{"compound": "laurionite-type HPbOBr", "system": "neutral Pb-on-Br antisite, 32-atom cell, from the pure elements", "method": "DFT (PBEsol)", "defect formation energy [eV]": 4.39}
{"compound": "monoclinic Cu3Se2", "space_group": "Cm", "system": "neutral Se vacancy defect, 30-atom cell, Cu-rich", "method": "r2SCAN meta-GGA", "remark": "doubtful: it includes the strain energy of another functional's geometry", "defect formation energy [eV]": 1.67}
{"compound": "hexagonal MoAsI", "space_group": "P63mc", "system": "neutral I-on-As antisite, 24-atom cell, from the pure elements", "method": "DFT-LDA", "remark": "doubtful: it includes the strain energy of another functional's geometry", "defect formation energy [eV]": -0.15}
{"compound": "hexagonal GaPtMn", "space_group": "P63/mmc", "system": "neutral Mn-on-Ga antisite, 36-atom cell, from the pure elements", "method": "DFT (PBEsol)", "defect formation energy [eV]": 1.66}
{"compound": "hexagonal LiC6", "space_group": "P6/mmm", "system": "neutral N in an interstitial position, 42-atom cell, Li-rich", "method": "DFT (PBE)", "remark": "doubtful: it includes the strain energy of another functional's geometry", "defect formation energy [eV]": 5.25}
{"compound": "triclinic Si6C5Ge", "space_group": "P1", "system": "neutral Si-on-C antisite (site 4 of 5), 24-atom cell, from the pure elements", "method": "SevenNet-0 (machine-learned potential)", "defect formation energy [eV]": 3.54}
{"compound": "Al3S4", "space_group": "Fd-3m", "system": "neutral Al vacancy (4-fold site), 56-atom cell, Al-rich", "method": "AM05", "remark": "doubtful", "defect formation energy [eV]": -2.43}
{"compound": "rhombohedral Zn2SSe", "space_group": "R3m", "system": "neutral Zn vacancy defect (next to 3 S and 1 Se), 28-atom cell, from the pure elements", "method": "PBE+D3(BJ)", "remark": "doubtful: it includes the strain energy of another functional's geometry", "defect formation energy [eV]": 3.49}
{"compound": "orthorhombic Pb3SnSSe2Te", "space_group": "Pmmm", "system": "neutral Pb-on-S antisite, 32-atom cell, from the pure elements", "method": "DFT (PBE)", "defect formation energy [eV]": 2.69}
{"compound": "trigonal AlYIn2N4", "space_group": "P3m1", "system": "neutral In vacancy defect (site 2 of 2), under +1.5% of biaxial strain in the (0001) plane (on the ordered crystal's own axes), 32-atom cell, from the pure elements", "method": "DFT (PBE)", "defect formation energy [eV]": 5.72}
{"compound": "ZrTa7C8", "space_group": "I4/mmm", "system": "neutral C vacancy (site 3 of 4), 32-atom cell, from the pure elements", "method": "DFT (PBEsol)", "defect formation energy [eV]": 0.72}
{"compound": "SnGeSi2O8", "space_group": "Cmm2", "system": "neutral Sn-on-Si antisite (site 1 of 2), 24-atom cell, from the pure elements", "method": "DFT (PBE)", "remark": "doubtful: it includes the strain energy of another functional's geometry", "defect formation energy [eV]": 5.16}